First-principles data

- GdBiO4 in #14, (001) facet, 7.7 Å thick: DFT (PBEsol) largest spin moment on one atom 6.844 μB